Computed values

Formula; Symmetry; Case; experiment; Theory; Remark; Result
MgCd3Sn2O6; Pm; Sb substituting for Sn (site 2 of 2), 1 in 8; -; LDA; doubtful: the cell isn't fully relaxed; calculated HOMO-LUMO gap 0.000 eV
zinc-blende GaN; F-43m; -; band gap 3.3 eV (zincblende, 0 K, direct); mBEEF; -; "calculated largest eigenvalue gap in the neighborhood of the Fermi level 2.087 eV; calculated HOMO-LUMO gap 2.087 eV"
SnAuZr4C2; P-6m2, no. 187; Pd-on-Au substitution, 1 in 4; -; r²SCAN; -; "a 3.353 Å; c 14.34 Å; average nearest-neighbor distance at the 6-coordinate dopant site 2.927 Å; volume change per atom -0.560 %"
Fe2MnGe; F-43m, no. 216; (110) face, 4.0 Å film; -; PBEsol+SOC; -; E_vac − EF 4.67 eV
NaK2Cs3P3H3; R3, no. 146; -; -; PET-MAD-S 1.6+D3(BJ) (machine-learned potential); -; "vt (polycrystal) 1.774 km/s; elastic-constant Debye temperature TD 191.8 K"
Ba2TiSnO6; Fm-3m; neutral Ti interstitial, 40-atom cell; -; PBEsol+SOC; -; "total spin moment ms of the cell 1.991 μ_B; maximum atom-resolved spin moment 0.926 μ_B; magnitude of the largest atomic orbital magnetic moment 0.012 μ_B"
Cu2SiS3; Cmc21, no. 36; Pd-on-Cu substitution, 1 in 12; -; r²SCAN; -; "total spin moment ms of the cell 1 μ_B; maximum atom-resolved spin moment 0.403 μ_B"
La2Te5; P21/m, no. 11; Se-on-Te substitution (site 5 of 5), 1 in 20; -; r²SCAN+D4; -; electronic density of states near the Fermi level (within about 0.4 eV) 0.226 states/eV per atom
Ga2TiZr2; P4/mbm, no. 127; -; -; PBEsol; -; lowest zone-centre optic mode frequency (negative when imaginary) 97.75 cm-1
Zn2Mg2STe3; Pm, no. 6; neutral Mg vacancy defect (next to 4 Te), 32-atom cell, from the pure elements; -; PET-OMat-S (machine-learned potential); -; energy of formation 3.04 eV
Ni2CoPt12; I4/m, no. 87; -; -; TASK; -; magnetic moment per atom 0.62 μB per atom
BaAg2Te2; Pnma; -; -; r²SCAN; doubtful: it includes the strain energy of another functional's geometry; formation energy -0.92 eV per atom